First-principles data

[PBE0-D3(BJ)//ωB97X-D3(BJ)] GaF₃ + AlH₃ → GaHF₂ + AlH₂F (gas-phase ligand exchange) (remark: not checked against measurements): transition-state enthalpy at 298 K (relative to the separated reactants, singlet path, step 2 of 2) = -178.5 kJ/mol
[r²SCAN molecular dynamics] SiC in F4̄3m, No. 216, primary C recoil, bonded to 4 Si, 184-atom cell at 0 K, kicked about 3° off [111], 68° from pointing at a bonded neighbour, on a line that passes 1.6 Å from the Si atom 3.2 Å ahead, one trajectory after a recoil of 20.6 eV: kinetic energy of the struck atom (at 2.47 fs) = 18.99 eV, kinetic energy of the struck atom (at 3.72 fs) = 17.60 eV, kinetic energy of the struck atom (at 5 fs) = 16.08 eV, kinetic energy of the struck atom (at 7.71 fs) = 12.52 eV, kinetic energy of the struck atom (at 10.72 fs) = 8.27 eV, kinetic energy of the struck atom (at 16.45 fs) = 4.63 eV
[rev-vdW-DF2] BOC(CF₃)(CHC(CF₃)(O)) on Ru(0001) (remark: this method missed its lab check): formation energy (against BH3(g), H2O(g), CH4(g), HF(g) and H2(g)) = 5.97 eV
[r²SCAN-D4//ωB97X-D3(BJ)] gas-phase dissociation W(SiMe3)F5 → W(SiMe3)F4 + F (remark: not checked against measurements): bond dissociation energy at 0 K = 4.58 eV